{"compound": "NaNp2F9", "space_group": "Pnma, orthorhombic", "method": "r²SCAN shifted to the HSE06 gap", "photon energy at which the direct absorption coefficient reaches 1 μm⁻¹ [eV]": 3.85, "calculated energy difference ΔE (absorption onset minus band gap) [eV]": 0.12, "photon energy at which the direct absorption coefficient reaches 10 μm⁻¹ [eV]": 4.19, "589 nm absorption coefficient due to k-conserving transitions [per μm]": 0.00, "ideal solar cell efficiency for a 0.5 μm thick absorber with direct absorption only [%]": 0.2}
{"compound": "YbAu3Ga7", "space_group": "R-3c, rhombohedral", "method": "r2SCAN", "mean Bader basin volume V_Bader of Yb [Å³]": 16.6, "mean Bader basin volume V_Bader of Au [Å³]": 24.1, "mean Bader basin volume V_Bader of Ga [Å³]": 16.0}